Computed values

When InAl₂N₃ (P3̄m1) (under an applied pressure of 3 GPa) is calculated with r2SCAN, the lowest zone-center optical phonon frequency (negative if imaginary) is 164.0 1/cm, the isotropic average of the lattice thermal conductivity tensor at 300 K is 17.42 W/(m K), the κ_L (⊥ c, 300 K) is 18.41 W/(m K), the c-axis phonon thermal conductivity κ_ph at T = 300 K is 15.43 W/(m K) and the directionally averaged lattice thermal conductivity at 300 K without isotope scattering is 17.44 W/(m K).